First-principles data

compound & symmetry & theory & result \\
\hline
Ag$_{4}$In$_{3}$ & No. 139 & r²SCAN & mean atoms-in-molecules (AIM) charge on Ag -0.19 e; mean atoms-in-molecules (AIM) charge on In 0.26 e \\
KBa2P5 & Cmc21 & r²SCAN+rVV10 & electron effective mass 0.72 m₀ \\
YbYAgS$_{3}$ & No. 12 & r²SCAN & Ag–S nearest-neighbor distance 2.46 angstrom; Y–S nearest-neighbor distance 2.73 angstrom; Yb–S nearest-neighbor distance 2.91 angstrom \\
ZnCoMnF$_{6}$ & No. 163 & r²SCAN+U & Pugh's ductility index (B/G) 2.80; longitudinal sound velocity 5.65 km s⁻¹; shear sound velocity 2.78 km s⁻¹; Debye-averaged speed of sound 3.12 km s⁻¹; Θ$_{D}$ 406 K; κ$_{ph}$,min 1.2 W m⁻¹ K⁻¹ \\
MgAg4Zn8 & Pmm2 & r²SCAN & Ag 4d partial density of states at the Fermi level per eV per Ag atom 0.038; Zn 3d partial density of states at the Fermi level per eV per Zn atom 0.005 \\
NaW$_{6}$CCl$_{18}$ & No. 1 & r²SCAN+U+rVV10 shifted to the HSE06 gap & calculated absorption onset energy minus bandgap 0.08 eV; optical absorption edge at 10 μm⁻¹ (direct transitions only) 1.92 eV; coefficient of direct absorption for 589 nm light 6.0 per μm; theoretical maximum power conversion efficiency of a 0.5 μm thick solar cell from direct absorption 26.2 % \\
MgZn2-type DyTc$_{2}$ & - & r²SCAN & unscreened Drude plasma energy 3.99 eV; minimum unscreened plasma energy over polarizations 3.85 eV; lowest volume plasmon energy E$_{p}$ 10.27 eV; −Re(ε)/Im(ε) at a wavelength of 633 nm 0.26; total solar absorptance of an opaque surface 32 %; luminous transmittance T$_{lum}$ for a 10 nm thin film 15 % \\
CsTlAgCl4 & Cmcm & r²SCAN+rVV10 & V$_{zz}$ at the Cs nucleus -0.72 ×10²¹ V/m²; asymmetry parameter of the electric field gradient at Cs 0.00; absolute value of eQV_zz/h at the cesium nucleus 0.060 MHz; Cs NQR frequency ν$_{NQR}$ (highest line) 0.013 MHz; V$_{zz}$ at the Tl nucleus -3.73 ×10²¹ V/m²; asymmetry parameter of the electric field gradient at Tl 0.19 \\